{"formula": "magnesia", "case": "(N_O + N_O) complex, charge +4, C2v symmetry, atom: the other of the defect's two N, with 1 N and 4 Mg as neighbours", "xc": "r²SCAN", "on-site force constant along the stiffest axis (all other atoms fixed) [eV/Å²]": 118.7, "on-site force constant along the intermediate principal axis (all other atoms fixed) [eV/Å²]": 6.52, "self-force constant along the softest principal axis with the rest of the lattice frozen [eV/Å²]": 2.64}
{"formula": "4H-silicon carbide", "sg": "P63mc, hexagonal", "case": "(Cl_C + As_Si) complex, 4H polytype, charge 0, Cs symmetry, atom: the defect's Cl, with 3 Si as neighbours", "xc": "r²SCAN", "on-site force constant along the stiffest axis (all other atoms fixed) [eV/Å²]": 12.1, "on-site force constant along the intermediate principal axis (all other atoms fixed) [eV/Å²]": 11.6, "self-force constant along the softest principal axis with the rest of the lattice frozen [eV/Å²]": 7.58}